Computed values

orthorhombic YB2C2 in Pbam; DFT (r2SCAN); energy of formation: -0.50 eV per atom
cubic InK3F6 in Pn-3; DFT (r2SCAN); energy of formation: -2.98 eV per atom